[r2SCAN molecular dynamics] (2×1)-O phase on Mo(110), with half a monolayer of O in threefold hollow sites, one impact of a neutral 35 eV Ar atom, incident along the normal, aimed at a point 0.1 Å from the middle of the widest gap between the top atoms, on a line that passes 1.57 Å from Mo 0.1 Å below the top and 1.60 Å from Mo 0.1 Å below the top, slab at 0 K (remark: one trajectory, not a mean): kinetic energy of the atoms that stay (at the run's end, after 383 fs) = 7.29 eV, gain in potential energy (at the run's end, after 383 fs) = 13.27 eV, energy carried off by the damping that stands for the surrounding solid (at the run's end, after 383 fs) = 9.84 eV